According to PBEsol+U, tetragonal Pb₂TiSnO₆ (space group I4mm) (remark: doubtful: it includes the strain energy of another functional's geometry) has an energy of mixing from PbTiO3 and PbSnO3 in the P4mm structure of 0.733 meV/atom.